Computed values

## Al(CH3CH(CH2)CH3)2(hfac) adsorbed on Al/Cu-terminated η2-CuAl(001) (axes b < c < a), hfac: hexafluoroacetylacetonate
rev-vdW-DF2 results
length of the longest C-F bond within the adsorbed species: 1.37 Å

## cleavage of SiH3CH3* into SiH2CH3* + H* on a Mo3Si(110) slab terminated by Si and pre-covered by 7.4 CH3 per nm², slab area 1.35 × 10⁻¹⁴ cm² per cell
harmonic transition-state theory on rev-vdW-DF2 results
remark: this method missed its lab check on clean surfaces' barriers; the layer rearranges into a higher form than its reference, and a lower one may exist; the layer has a lower arrangement that the search missed
log10 of the forward rate coefficient in s⁻¹ at 200 °C: 10.8
log10 of the forward rate coefficient in s⁻¹ at 300 °C: 11.2
log10 of the forward rate coefficient in s⁻¹ at 400 °C: 11.5